Calculated properties

We ran r2SCAN meta-GGA on tetragonal Ti4Mo (space group I4/m, No. 87) and found that its volume is 16.8 Å3/atom.

When a rhombohedral PtPdNi2(11-20) slab (space group R-3m, No. 166) (5.3 Å thick) is calculated with GGA-PBEsol, the average nearest-neighbour interatomic distance is 2.479 angstrom, the extent of the slab's atomic coordinates along the surface normal is 4.055 angstrom and the shortest interatomic distance d_min is 2.447 angstrom.

We ran HSE06 hybrid DFT on hexagonal BaCo2Ga9 (space group P6/mmm, No. 191) and found that its N(E) within ~0.4 eV of EF is 0.148 states/eV per atom.

We ran MS-PBEl on a tetragonal LaCo4B4(0 0 1) slab (space group P42/n, No. 86) (3.8 Å thick) and found that its N(E) within ~0.2 eV of EF is 0.691 states/eV per atom.

When a Cr_V center in rhombohedral Zr2TiVC4 (space group R3m, No. 160) (substituted fraction x = 1/4) is calculated with GGA-PBEsol, the ΔE_sub is 1.28 eV.

When a trigonal BaLaPd2Ga2(11-20) slab (space group P-3m1, No. 164) (6.8 Å thick) is calculated with GGA-PBEsol, the WF is 3.05 eV.

When the (11-20) surface of InAlAsSb (space group P3m1) (10.8 Å film) is calculated with HLE16, the IP is 5.91 eV.

When a neutral As_Sb center in trigonal ordered KHgAs0.5Sb0.5 (space group P3m1, No. 156) (24-site supercell, all Δμ = 0 relative to the elemental phases) is calculated with HSE06 hybrid DFT (remark: doubtful: it includes the strain energy of another functional's geometry), the formation enthalpy is -0.17 eV.

We ran DD-RSH-CAM on a neutral I vacancy (14-fold site) in InPb2I5 (space group Fmmm) (32-atom cell) (remark: doubtful) and found that its net spin magnetic moment per cell is 1 Bohr magnetons.

We ran GGA-PBEsol on a Nb_Zr center in monoclinic YZr2Zn9 (space group C2/m, No. 12) (substituted fraction x = 1/6) and found that its N(E) within ~0.4 eV of EF is 0.652 states/eV per atom.

We ran r2SCAN meta-GGA on a tetragonal V4N3(1 0 0) slab (space group I4/mmm, No. 139) (8.1 Å thick) and found that its average nearest-neighbour interatomic distance is 1.955 angstrom, its extent of the slab's atomic coordinates along the surface normal is 6.480 angstrom and its shortest interatomic distance d_min is 1.891 angstrom.

We ran BLYP on a neutral Se_Ge center in tetragonal ordered Y2Ge0.5Sn0.5Se (space group I-4m2, No. 119) (32-atom simulation cell) and found that its N(E) within ~0.4 eV of EF is 0.221 states/eV per atom.

When an orthorhombic Sr2ZnSb2(1 0 0) slab (space group Cmc21, No. 36) (4.6 Å thick) is calculated with r2SCAN meta-GGA, the average nearest-neighbour interatomic distance is 2.834 angstrom, the extent of the slab's atomic coordinates along the surface normal is 7.179 angstrom and the shortest interatomic distance d_min is 2.617 angstrom.

We ran GGA-PBEsol on a neutral Zr vacancy in Zr2PtNi3Si4 (space group P-4m2) (40-atom cell) and found that its N(E) within ~0.4 eV of EF is 0.445 states/eV per atom.

We ran r2SCAN meta-GGA on HfZrC (space group P3m1) and found that its N(E) within ~0.4 eV of EF is 0.691 states/eV per atom.

We ran HSE06 hybrid DFT on a K_La center (next to 3 As, 2 Bi and 1 Te) in triclinic La6BiAs3Te2 (space group P-1, No. 2) (substituted fraction x = 1/18) and found that its ΔE_sub is 2.39 eV.

We ran HSE06 hybrid DFT on Zr2Mo2C3 (space group R3m) (remark: doubtful: it includes the strain energy of another functional's geometry) and found that its heat of formation is -0.39 eV/atom.

We ran r2SCAN meta-GGA on a tetragonal Sc5RuAl4(1 1 0) slab (space group P4/mmm, No. 123) (7.0 Å thick) and found that its γ_surf is 1.59 J m-2.

We ran PBEsol+SOC on a Pb_Co center in β-cobalt aluminide (substituted fraction x = 1/16) and found that its N(E) within ~0.4 eV of EF is 0.547 states/eV per atom, its net spin magnetic moment per cell is 3.65 Bohr magnetons, its largest on-site spin moment is 0.304 Bohr magnetons and its magnitude of the largest atomic orbital magnetic moment is 0.016 Bohr magnetons.

When a Cd_La center in rhombohedral lanthanum aluminate (substituted fraction x = 1/8) is calculated with r2SCAN meta-GGA, the computed largest eigenvalue gap in the neighborhood of the Fermi level is 4.090 eV and the computed E_LUMO − E_HOMO is 0.000 eV. As measured, undoped LaAlO3 (perovskite, R-3c) has a band gap of 5.6 eV.

We ran HSE06 hybrid DFT on a neutral v_Ni center (next to 11 Al and 1 Ni) in monoclinic Ni3Al8 (space group C2/m, No. 12) (33-atom simulation cell) and found that its N(E) within ~0.4 eV of EF is 0.375 states/eV per atom.

When In substituting for Cd (site 7 of 8) in Cd8SSe7 (space group P3m1) (1 in 24) is calculated with HSE06 hybrid DFT, the computed largest eigenvalue gap in the neighborhood of the Fermi level is 1.035 eV and the computed E_LUMO − E_HOMO is 0.000 eV.

We ran r2SCAN meta-GGA on a neutral Sn-on-Ga antisite in Ca3PtGa3Sn2 (space group P31m) (27-atom cell) and found that its average outward displacement of the defect's nearest neighbors is 0.075 angstrom and its maximum host-atom displacement is 0.100 angstrom.

When orthorhombic MnFe2Co (space group Pmm2, No. 25) is calculated with r2SCAN meta-GGA, the heat of formation is -0.02 eV/atom.